Q: What does PBEsol give for FeSi-type RuSi [P213, No. 198] (remark: doubtful: the gap is so narrow that the bands may be inverted)?
A: The hole conductivity effective mass (directional harmonic mean) is 1.376 m0.

Q: What does LDA give for monoclinic Al3Ga4As7 [Cm, No. 8]?
A: The hole conductivity effective mass (directional harmonic mean) is 0.147 m0.

Task: estimate the LDA result for 2H-ZnSe ((0001)-plane biaxial strain: +0.75%).
Answer: hole conductivity effective mass (directional harmonic mean) 0.240 m0
As measured, unstrained ZnSe (phase not stated) has a hole mass of 0.6 m_e (300 K, zincblende and wurtzite not distinguished).

Q: What does TPSS give for a freestanding sheet of SnS2?
A: The hole conductivity effective mass (directional harmonic mean) is 0.472 m0.

Task: estimate the PBE result for AlNbO4 [P-4m2] (at 5 GPa) (remark: doubtful).
Answer: hole conductivity effective mass (directional harmonic mean) 1.056 m0

Q: What does PBEsol give for trigonal SnTlRbF6 [P3m1, No. 156] (remark: doubtful)?
A: The hole conductivity effective mass (directional harmonic mean) is 1.780 m0.

Task: estimate the PW91 result for monoclinic Al2Ga4PAs5 [Cm, No. 8].
Answer: hole conductivity effective mass (directional harmonic mean) 0.123 m0

Task: estimate the AM05 result for tetragonal ordered W0.75Mo0.25O3 [P4, No. 75] ((100)-plane biaxial strain: -3.6%) (remark: doubtful).
Answer: hole conductivity effective mass (directional harmonic mean) 1.788 m0

Q: What does LDA give for monoclinic Sn2ZrGeSi2N8 [Pm, No. 6] ([001] axis strained uniaxially by -4.5%) (remark: doubtful)?
A: The hole conductivity effective mass (directional harmonic mean) is 1.866 m0.

Q: What does PBEsol give for alpha-AlH3 (ε = +2% along [0001], all other strain components zero) (remark: doubtful)?
A: The hole conductivity effective mass (directional harmonic mean) is 2.271 m0.

Task: estimate the LDA result for orthorhombic Mg3Se2S [Imm2, No. 44] (remark: doubtful).
Answer: hole conductivity effective mass (directional harmonic mean) 0.989 m0

Task: estimate the PBEsol result for ScGaO3 [C2/m] (-2% uniaxial strain along [100]) (remark: doubtful).
Answer: hole conductivity effective mass (directional harmonic mean) 1.293 m0

Task: estimate the PBE result for monoclinic HfO2 (shear strain of +3.6% between the [100] and [010] directions).
Answer: hole conductivity effective mass (directional harmonic mean) 2.401 m0, E(ε) − E(0) 6.189 meV per atom and shearing stress (τ) 4.702 GPa

Task: estimate the PBEsol result for tetragonal ZrHfPb2O6 [I4mm, No. 107] ((110)-plane biaxial strain: -2%).
Answer: hole conductivity effective mass (directional harmonic mean) 0.509 m0, E(ε) − E(0) 11.66 meV per atom and ⟨σ∥⟩ (tension positive) -6.630 GPa

Task: estimate the LDA result for cubic ZrCaO3 [Pm-3m, No. 221] (remark: doubtful).
Answer: hole conductivity effective mass (directional harmonic mean) 1.237 m0

Q: What does PBE+D3 give for norsethite MgBaC2O6 [R-3m, No. 166] (ε_biax = +2.25% in the (10-10) plane, all other strains zero) (remark: doubtful)?
A: The hole conductivity effective mass (directional harmonic mean) is 1.992 m0.